Calculated properties

K₂PdTe₂ (Immm) was studied in HSE06 with spin-orbit coupling, where its computed band gap equals 0.72 eV.
Within r2SCAN+U, Cs₃V₄F₁₂ (R3m) is found to have an exchange splitting of the conduction band minimum of 0.00 eV.
orthorhombic MoGe₂ was studied in r2SCAN+rVV10, where its formation energy per atom equals -0.18 eV/atom.
Sr₄Ca₅ (P-3m1) was studied in r2SCAN+rVV10, where its formation energy per atom equals 0.01 eV/atom.